compound, symmetry, method, remark, net magnetic moment [μB/atom]
Hf8Cu5Pb2, Cmmm, SCAN, -, 0.0
CdSiTe3, I-42d, r2SCAN+rVV10, -, 0.0
Fe14Ru4IrGa4Te4, P4/mmm, r2SCAN, -, 1.6
CuTa12Mo11O48, C2, PBE0, the magnetic order is undecided, 0.0